Calculated properties

[DD-r2SCAN] HfZrO4 (hafnium zirconate) (space group Pc), substitutional Y on the Zr site (YZr), net spin 1 μB at charge 0 and 0 μB at charge -1 (remark: the same atoms are lower as another defect; the host itself traps this carrier about as well): (0/1-) acceptor level above the valence band = 0.98 eV, (0/1-) acceptor level below the conduction band = 5.35 eV
[DD-r2SCAN] 4H-carborundum, F–Si defect pair (F_i–Si_C), in its lowest form at each charge (remark: not checked against measurements): (3+/1+) transition level above the valence band = 0.79 eV, rate of change with pressure of E_T − E_V for the (+3/+1) level = 16 meV/GPa, ∂(E_CBM − ε(+3/+1))/∂P = -13 meV/GPa
[DFT-HSE06] α-quartz silicon(IV) oxide, O–S defect pair (O_i–S_O), in its lowest form at each charge (remark: not checked against measurements): (1+/0) donor level above the valence band = 2.36 eV, rate of change with pressure of E_T − E_V for the (+1/0) level = 33 meV/GPa, ∂(E_CBM − ε(+1/0))/∂P = 72 meV/GPa
[DD-RSH-CAM] sellaite (magnesium difluoride), substitutional O on the F site (OF) (remark: the carriers may be the host's own; a charge may not be stable; the host's gap may be too wide; this method missed its lab check): (3+/1+) transition level above the valence band = 3.23 eV, (3+/1+) transition level below the conduction band = 10.99 eV